Crystal; Space group; Method; Calculated bandgap energy [eV]
cubic ZrTaMo2; No. 225; DFT (r2SCAN); 0.00
Sr2Sb; I4/mmm; HSEsol; 0.00